DFT results

formula, system, functional, remark, result
"SiMe3Cl adsorbed on fluorinated bixbyite In2O3(111), with 10.1 F per nm²", "coverage 0.56 per nm², intact", ωB97M-V//r²SCAN+rVV10, "not checked against measurements; one of several forms of this termination; at best metastable, as a reacted form is lower in r2SCAN+rVV10", adsorption energy E_ads (negative = exothermic) -0.93 eV
NO adsorbed on CO-precovered Mo(110) with 10.7 CO per nm², 1.12 nm² cell, rev-vdW-DF2, this method missed its lab check on clean surfaces, E_ads (negative if bound) -2.58 eV; change in adsorption energy relative to the clean surface (positive = weaker binding) 1.25 eV
AlH3(N(CH3)3)/NiAl(100) (Al-terminated), -, r²SCAN+rVV10//rev-vdW-DF2, the same calculation in rev-vdW-DF2 missed its lab check, "E_ads (negative if bound) -3.17 eV; formation energy relative to Al(s), CH4(g), NH3(g) and H2(g) -0.24 eV"
SF6 adsorbate on a clean In0.5Ga0.5As(110) substrate, "coverage 0.69 per nm², intact", r²SCAN+rVV10, "this method missed its lab check; the alloy is an ordered stand-in; at best metastable, as a reacted form is lower in r2SCAN+rVV10", adsorption energy E_ads (negative = exothermic) -0.30 eV
NF3 on GaN(0001) with 75% of top Ga sites capped by NH2 and 25% by NH3, "coverage 0.95 per nm², intact", RPBE-D3//r²SCAN+rVV10, not checked against measurements; the slab has an unscreened polarization field, adsorption energy E_ads (negative = exothermic) -0.11 eV
"H2O adsorbed on (112)-oriented, Si-terminated tetragonal WSi2 after prior adsorption of 14.5 O atoms/nm²", 1.24 nm² cell, r²SCAN+rVV10//rev-vdW-DF2, "the same calculation in rev-vdW-DF2 missed its lab check on clean surfaces; the surface itself rearranges; the layer rearranges into a higher form than its reference, and a lower one may exist; the layer has a lower arrangement that the search missed; may include a further rebuilding of the surface", E_ads (negative if bound) -1.32 eV; change in adsorption energy relative to the clean surface (positive = weaker binding) -0.74 eV
AlCpCl2 adsorbed on Al-terminated Ni2Al3(10-11), -, optB88-vdW//rev-vdW-DF2, the same calculation in rev-vdW-DF2 missed its lab check, "E_ads (negative if bound) -2.59 eV; formation energy relative to Al(s), CH4(g), HCl(g) and H2(g) 0.83 eV"
CH3CH2OH adsorbed on PF3-precovered Rh(111) with 3.0 PF3 per nm², 1.01 nm² cell, RPBE//rev-vdW-DF2, the same calculation in rev-vdW-DF2 missed its lab check on clean surfaces, E_ads (negative if bound) 0.14 eV; change in adsorption energy relative to the clean surface (positive = weaker binding) 0.09 eV
CH3F adsorbed on CoSi2(110) exposing both Co and Si atoms, -, rev-vdW-DF2, this method missed its lab check, "E_ads (negative if bound) -0.27 eV; formation energy relative to CH4(g), HF(g) and H2(g) 0.84 eV"
"C2H2/θ-CuAl2(001) (Al termination, N precoverage 5.5 nm⁻²)", 1.46 nm² cell, RPBE//rev-vdW-DF2, "the same calculation in rev-vdW-DF2 missed its lab check on clean surfaces; the surface itself rearranges; the layer rearranges into a higher form than its reference, and a lower one may exist; an adsorbed state may be short-lived", E_ads (negative if bound) -1.39 eV; change in adsorption energy relative to the clean surface (positive = weaker binding) 0.35 eV
CF2/Si(100)-(2×1)-Br (one Br bonded to each dimer atom), "coverage 0.85 per nm², intact", rev-vdW-DF2//r²SCAN+rVV10, "not checked against measurements; at best metastable, as a reacted form is lower in r2SCAN+rVV10", adsorption energy E_ads (negative = exothermic) -0.13 eV
dicobalt hexacarbonyl tert-butylacetylene adsorbed on bare GaAs(110), "coverage 0.74 per nm², intact", r²SCAN+rVV10, this method missed its lab check, adsorption energy E_ads (negative = exothermic) -0.82 eV
Cr(CO)6 adsorbed at the bare (-111) face of monoclinic ZrO2, "coverage 0.75 per nm², intact", ωB97M-V//r²SCAN+rVV10, not checked against measurements, adsorption energy E_ads (negative = exothermic) -1.29 eV
"SiH4 adsorbed on (112)-oriented, Si-terminated tetragonal MoSi2 after prior adsorption of 5.6 I atoms/nm²", 1.24 nm² cell, r²SCAN+rVV10//rev-vdW-DF2, the same calculation in rev-vdW-DF2 missed its lab check on clean surfaces; the surface itself rearranges; the search may have missed a lower arrangement of the layer, E_ads (negative if bound) -0.26 eV; change in adsorption energy relative to the clean surface (positive = weaker binding) -0.04 eV
hexafluorobutadiene adsorbed on the clean tantalum (110) surface, "coverage 0.81 per nm², intact", r²SCAN+rVV10, "this method missed its lab check; at best metastable, as a reacted form is lower in r2SCAN+rVV10", adsorption energy E_ads (negative = exothermic) -0.55 eV
CH3C(O)CHCCH2 adsorbed on η2-CuAl(001) terminated by Al and Cu (axes b < c < a), -, rev-vdW-DF2, this method missed its lab check, "E_ads (negative if bound) -3.28 eV; formation energy relative to CH4(g), H2O(g) and H2(g) 3.99 eV"
atomic Br adsorbed on Sc/Si-terminated ScSi(010) (axes c < a < b), -, r²SCAN+rVV10//rev-vdW-DF2, the same calculation in rev-vdW-DF2 missed its lab check, E_ads (negative if bound) -4.53 eV; formation energy referenced to gas-phase HBr and H2 -2.84 eV
"HNMe2 adsorbed on hydroxylated α-Al2O3(0001), with 5.1 terminal OH and 5.1 bridging OH per nm²", "coverage 0.73 per nm², intact", RPBE-D3//r²SCAN+rVV10, "not checked against measurements; at best metastable, as a reacted form is lower in r2SCAN+rVV10; a bond of the surface opens", adsorption energy E_ads (negative = exothermic) -1.21 eV
PH3 adsorbed on bare GaSb(110), "coverage 0.63 per nm², intact", rev-vdW-DF2//r²SCAN+rVV10, the same calculation in r2SCAN+rVV10 missed its lab check, adsorption energy E_ads (negative = exothermic) -0.63 eV
"TaCl5 on clean Si0.5Ge0.5(100), p(2×2) reconstruction with asymmetric (buckled) dimers", "coverage 0.82 per nm², intact", r²SCAN+rVV10, "this method missed its lab check; partly dissociated, with a bond stretched by over 18%; one random arrangement of the alloy", adsorption energy E_ads (negative = exothermic) -2.01 eV
O2(ads) on Ru(10-15) at a preadsorbed dmpd coverage of 1.2 nm⁻², "1.69 nm² cell, dmpd: 2,4-dimethylpentadienyl", r²SCAN+rVV10//rev-vdW-DF2, the same calculation in rev-vdW-DF2 missed its lab check on clean surfaces; an adsorbed state may be short-lived; it may split as it lands, E_ads (negative if bound) -2.81 eV
"SiMe3Cl adsorbed on AlN(10-10), with one F on each top Al and one H on each top N", "coverage 1.08 per nm², intact", HSE06-D3//r²SCAN+rVV10, not checked against measurements, adsorption energy E_ads (negative = exothermic) -0.66 eV
"Ta(NMe2)5 adsorbed on fluorinated bixbyite Y2O3(111), with 3.1 bridging F per nm²", "coverage 0.52 per nm², intact", rev-vdW-DF2//r²SCAN+rVV10, not checked against measurements, adsorption energy E_ads (negative = exothermic) -0.95 eV
"atomic N adsorbed on bare diamond(100), with symmetric dimers (2×1)", coverage 0.99 per nm², rev-vdW-DF2//r²SCAN+rVV10, the same calculation in r2SCAN+rVV10 missed its lab check, "adsorption energy E_ads (negative = exothermic) -4.02 eV; adsorption energy E_ads, with ½ E(N2) as the adsorbate reference 1.14 eV"